{"compound": "α-Al2O3", "space_group": "No. 167", "system": "interstitial gold (Au_{i}), charge 0, spin 1/2, about C1 symmetry, nucleus: O with 3 Al at 1.82 to 1.99 Å and 1 Au at 2.13 Å, 2.13 Å from the atom with the most spin", "method": "PBEsol on HSE06 geometries", "remark": "this charge is never the stable one", "¹⁷O isotropic hyperfine coupling constant [MHz]": -97.5, "¹⁷O anisotropic hfi parameter (A∥ − a)/2 [MHz]": -21.3, "¹⁷O quadrupole coupling constant [MHz]": 2.56, "spin density integrated over the atom's Voronoi cell [electrons]": 0.127}
{"compound": "alpha-quartz SiO2", "system": "sulfur–oxygen defect pair (S_{O}–O_{i}), charge +1, spin 1/2, about C1 symmetry, nucleus: O with 2 Si at 1.62 Å, 3.07 Å from the atom with the most spin", "method": "PBEsol on HSE06 geometries", "¹⁷O isotropic hyperfine coupling constant [MHz]": -12.6, "¹⁷O anisotropic hfi parameter (A∥ − a)/2 [MHz]": -3.88, "¹⁷O quadrupole coupling constant [MHz]": -4.93, "spin density integrated over the atom's Voronoi cell [electrons]": 0.029}
{"compound": "monoclinic ZrO2", "system": "iron incorporated on the zirconium sublattice (Fe_{Zr}), charge -2, spin 2, about C1 symmetry, nucleus: O with 3 Zr at 2.09 to 2.21 Å and 1 Fe at 2.29 Å, 2.29 Å from the atom with the most spin", "method": "HSE06", "¹⁷O isotropic hyperfine coupling constant [MHz]": -6.68, "¹⁷O anisotropic hfi parameter (A∥ − a)/2 [MHz]": -1.66, "¹⁷O quadrupole coupling constant [MHz]": 0.46, "η_EFG": 0.46, "spin density integrated over the atom's Voronoi cell [electrons]": 0.028, "l = 0 projected spin population in the atom's PAW sphere [electrons]": 0.003}
{"compound": "monoclinic HfO2", "space_group": "No. 14", "system": "aluminum–copper defect pair (Al_{Hf}–Cu_{i}), charge -1, spin 1/2, about C1 symmetry, nucleus: O with 4 Hf at 2.08 to 2.29 Å, 2.47 Å from the atom with the most spin", "method": "r2SCAN on HSE06 geometries", "remark": "this charge is never the stable one; in a test radical the isotropic part was over 25% off the all-electron value", "¹⁷O isotropic hyperfine coupling constant [MHz]": -44.1, "¹⁷O anisotropic hfi parameter (A∥ − a)/2 [MHz]": -8.79}
{"compound": "MgO", "system": "gallium–gallium defect pair (Ga_{Mg}–Ga_{Mg}), charge -1, spin 1/2, about C2h symmetry, nucleus: O with 5 Mg at 2.01 to 2.11 Å, 2.44 Å from the atom with the most spin, mean of 2 alike", "method": "DD-PBE0 on HSE06 geometries", "remark": "this charge is never the stable one", "¹⁷O isotropic hyperfine coupling constant [MHz]": -62.6, "¹⁷O anisotropic hfi parameter (A∥ − a)/2 [MHz]": -7.44, "¹⁷O quadrupole coupling constant [MHz]": 0.24, "spin density integrated over the atom's Voronoi cell [electrons]": 0.052}
{"compound": "α-quartz GeO2", "space_group": "No. 152", "system": "nitrogen–nitrogen defect pair (N_{O}–N_{O}), charge -1, spin 1/2, about C1 symmetry, nucleus: O with 2 Ge at 1.74 to 1.76 Å, 2.88 Å from the atom with the most spin", "method": "DD-PBE0 on HSE06 geometries", "remark": "this charge is never the stable one", "¹⁷O isotropic hyperfine coupling constant [MHz]": -4.61, "¹⁷O anisotropic hfi parameter (A∥ − a)/2 [MHz]": -1.04, "¹⁷O quadrupole coupling constant [MHz]": -7.46, "spin density integrated over the atom's Voronoi cell [electrons]": 0.004}
{"compound": "beta-Ga2O3", "system": "silicon–titanium defect pair (Si_{Ga}–Ti_{Ga}), charge +1, spin 1/2, on the Ga site with 4 O at a mean 1.84 Å and the Ga site with 6 O at a mean 2.00 Å, about Cs symmetry, nucleus: O with 1 Si at 1.65 Å and 1 Ti at 2.08 Å, 2.08 Å from the atom with the most spin", "method": "DD-PBE0 on HSE06 geometries", "¹⁷O isotropic hyperfine coupling constant [MHz]": 2.24, "¹⁷O anisotropic hfi parameter (A∥ − a)/2 [MHz]": -0.34, "¹⁷O quadrupole coupling constant [MHz]": -3.67, "spin density integrated over the atom's Voronoi cell [electrons]": -0.001}
{"compound": "bixbyite In2O3", "system": "cadmium incorporated on the indium sublattice (Cd_{In}), charge +1, spin 1, on the In site with 6 O at a mean 2.19 Å, about C2 symmetry, nucleus: O with 1 Cd at 2.15 Å and 3 In at 2.18 to 2.21 Å, 2.84 Å from the atom with the most spin, mean of 2 alike", "method": "r2SCAN on HSE06 geometries", "remark": "a lower, rearranged state exists; in a test radical the isotropic part was over 25% off the all-electron value", "¹⁷O isotropic hyperfine coupling constant [MHz]": -10.9, "¹⁷O anisotropic hfi parameter (A∥ − a)/2 [MHz]": -11.3}